Simulation summary

Fr2CuF5 (P4/mmm) by optB86b-vdW -> net magnetic moment 0.11 μB per atom
ZrCuSi2 (P4/nmm) by MS-B86bl -> volume 15.4 Å³ per atom
WTi2S5Te (P3m1), on the lattice of WMo2S5Te by rVV10+SOC -> net magnetic moment 0.06 μB per atom
LaH2I (P-3m1) by r2SCAN+D3(BJ) -> lowest optical phonon at the zone centre (negative if imaginary) 35.57 cm⁻¹
InGaAlVAs4 (Pm) by PBEsol -> largest spin moment on one atom 1.766 μB
TiSiC2 (R3m), +1% strain along the [0001] axis, no transverse cell relaxation by SOGGA -> energy relative to the unstrained cell 1.285 meV/atom, uniaxial stress, positive in tension 3.674 GPa
Ag2CdSiSSe3 (Cm), +2% (001) biaxial strain, out-of-plane dimension fixed by HSE06 -> mean distance to the nearest neighbour 2.382 Å, shortest distance from Ag to its first shell of neighbours 2.587 Å, longest distance from Ag to its first shell of neighbours 2.705 Å
Cu2HgSnSeSTe2 (P1) by HSE06 (remark: doubtful) -> calculated band gap 0.50 eV